Computed values

Crystal; Case; Method; Remark; Energy relative to adsorbed F [eV]
F absorbed interstitially just under the Si-terminated IrSi(011) surface; axes b < a < c, weakest-bound F of an adlayer of 5.1 atoms/nm² (4 per cell) moved into its most stable site no more than 2.15 Å below the surface, other F atoms left on the surface; RPBE on rescaled rev-vdW-DF2 geometries; "the same calculation in rev-vdW-DF2 missed its lab check on pure metals; a host atom moved far off its site"; 3.94
F occupying an interstitial site under the Si-terminated (021) face of C49-TiSi2; axes a < c < b, the most weakly bound atom of an adsorbed layer of 4.9 F atoms/nm² (4 per cell), with the others left on the surface, most stable site 2.37 to 4.73 Å deep; BEEF-vdW on rescaled rev-vdW-DF2 geometries; "the same calculation in rev-vdW-DF2 missed its lab check on pure metals; the real surface would probably be partly covered by its own adatoms"; 4.27